Computed values

crystal, space group, functional, Debye temperature from elastic constants [K]
ordered SnSe₀.₅Te₀.₅, "Cm, monoclinic", rev-vdW-DF2, 175.9